First-principles data

We ran PBE0-D3(BJ) on the gas-phase reaction Cu(EtCp) → Cu + EtCp and found that its shortest Cu-C separation between the reactant's central atom and its leaving ligand is 2.148 Å, its longest Cu-C bond length to the leaving ligand in the reactant is 2.164 Å, its total Mayer-Wiberg bond order to the leaving ligand is 0.66, its net Bader charge on the leaving group in the reactant is -0.54 e and its electronic dissociation energy with fragments kept at their geometries in the reactant is 225 kJ mol⁻¹.